DFT results

According to PBEsol (partly with r2SCAN force constants) + T-matrix and Boltzmann transport, a Ru dopant on a Si site in 3C-carborundum (neutral charge state, defect density 1×10²⁰ cm⁻³) (remark: the same calculation in r2SCAN missed its lab check; may not be converged in the phonon mesh; from a small supercell, whose images affect the defect strongly) has a phonon thermal conductivity at room temperature with the defect's mass mismatch but unchanged force constants of 208 W/(m K) and a lattice thermal conductivity at room temperature with defect scattering from force-constant changes only of 324 W/(m K).